| compound | symmetry | system | method | remark | result |
|---|---|---|---|---|---|
| Rb2CoO3 | Cmce | (001) surface, 13.0 Å film | r²SCAN | not the ground state; doubtful: the cells may be in different spin or electronic states, so their differences needn't come from the stated change | surface energy σ 0.37 J/m2 |
| Sc8Si3Te4Se | #166 | Bi_Sc center (next to 3 Si and 3 Te), 1/16 substitution | r²SCAN+SOC | - | near-Fermi-level density of states (DOS, window half-width ≈ 0.4 eV) 0.335 states/eV per atom |
| SrZn3 | #12 | - | r²SCAN | - | formation enthalpy -0.20 eV atom⁻¹ |
| SiGeS2Se2 | #4 | - | r²SCAN+D3(BJ) | - | electron band mass 0.90 m_0 |